DFT results

Calculations on one hydrogen atom captured by a single vacancy in tantalum (P42/mnm, #136) (the lowest of the inequivalent Ta sites) with PBEsol on rescaled r²SCAN geometries (remark: not checked against measurements) yield a log₁₀ cv for 50% H trapping at 100 °C (cv in vacancies per host atom) of -4.4, a log₁₀ cv for 50% H trapping at 400 °C (cv in vacancies per host atom) of -2.7 and a log₁₀ cv for 50% H trapping at 800 °C (cv in vacancies per host atom) of -1.8.